DFT results

Fe₂Co₉Pd [P3m1, trigonal], uniaxially strained by +1% along [0001]
functional: MACE-MPA-0 (machine-learned potential)
strain energy: 1.005 meV/atom
σ (uniaxial, tension positive): 2.741 GPa

Co₄Pd [R3̄m, rhombohedral], FM
functional: DFT (PBEsol)
DOS near E_F (about ±0.2 eV): 0.959 states/eV per atom
spin polarization P close to the Fermi level: -66.25 %
maximum spin magnetic moment on a single atom: 1.719 Bohr magnetons

WNiCu [Cmmm, orthorhombic]
functional: r2SCAN meta-GGA
volume per atom: 12.7 A^3/atom

UAu₂Si₂ [P4/nmm, tetragonal]
functional: DFT (PBEsol)
remark: not the ground state
a: 4.323 angstrom
c-axis lattice parameter: 9.754 angstrom
ρ: 12.54 g/cm^3
mean distance to the closest neighbouring atom: 2.592 angstrom